First-principles data

BaCu2F8 (I422)
functional: r2SCAN + spin-orbit coupling
valence spin splitting: 0.00 meV
conduction spin splitting: 0.00 meV

Gd3ONS2 (C2/m, monoclinic)
functional: r2SCAN
distance to the next valence band of its spin: 0.00 eV